Simulation summary

| Formula | Symmetry | Theory | Remark | Result |
|---|---|---|---|---|
| La2H2Te2SeS | #6 | r2SCAN | - | direction-averaged hole mass m_h (harmonic mean) 0.718 m_0; polycrystalline shear modulus in the Voigt-Reuss-Hill approximation 15.86 GPa; Hill Young's modulus E_H 40.27 GPa; Γ-point frequency of the computational cell's topmost phonon branch 2364 cm-1; Voigt-Reuss-Hill Poisson ratio ν_VRH 0.270; longitudinal wave speed c_L in a polycrystal 3.195 km/s |
| In3GaTeSeS2 | Pm | PBEsol | doubtful: it relaxed to a cell whose proportions differ from the given one's by over 8% | direction-averaged hole mass m_h (harmonic mean) 0.497 m_0; polycrystalline shear modulus in the Voigt-Reuss-Hill approximation 20.93 GPa; Hill Young's modulus E_H 52.16 GPa; Γ-point frequency of the computational cell's topmost phonon branch 320.1 cm-1; formation energy referenced to the Pm phases of In3GaTeS3 and In3GaTeSe3 -4.482 meV atom⁻¹; Voigt-Reuss-Hill Poisson ratio ν_VRH 0.246 |
| bismuth antimonate | #36 | AM05 | - | direction-averaged hole mass m_h (harmonic mean) 1.741 m_0 |
| β-strontium cyanamide | - | PBEsol | - | direction-averaged hole mass m_h (harmonic mean) 0.859 m_0 |
| B2Al2PAs3 | Cm | r2SCAN+D3(BJ) | - | direction-averaged hole mass m_h (harmonic mean) 0.317 m_0 |
| MgSb2 | #33 | r2SCAN+D3(BJ)-ATM | - | direction-averaged hole mass m_h (harmonic mean) 0.642 m_0 |
| ZnCa2O3 | #12 | r2SCAN | doubtful | direction-averaged hole mass m_h (harmonic mean) 1.634 m_0 |
| Zn2Ge3O8 | #12 | PBEsol | doubtful | direction-averaged hole mass m_h (harmonic mean) 1.587 m_0 |
| Mg6SSe2Te3 | Pm | r2SCAN-L | - | direction-averaged hole mass m_h (harmonic mean) 0.760 m_0 |
| IrNaTe2 | #160 | PBEsol | - | direction-averaged hole mass m_h (harmonic mean) 0.480 m_0; polycrystalline shear modulus in the Voigt-Reuss-Hill approximation 14.49 GPa; Hill Young's modulus E_H 39.47 GPa; c11 112.2 GPa; c12 38.72 GPa |
| AgAlSeTe | Cc | PBEsol | - | direction-averaged hole mass m_h (harmonic mean) 0.250 m_0; polycrystalline shear modulus in the Voigt-Reuss-Hill approximation 17.98 GPa; Hill Young's modulus E_H 48.66 GPa; Voigt-Reuss-Hill Poisson ratio ν_VRH 0.353; longitudinal wave speed c_L in a polycrystal 3.872 km/s; transverse sound velocity v_t of the polycrystalline aggregate 1.845 km/s |
| GaSBr | #12 | r2SCAN+rVV10 | - | direction-averaged hole mass m_h (harmonic mean) 0.855 m_0 |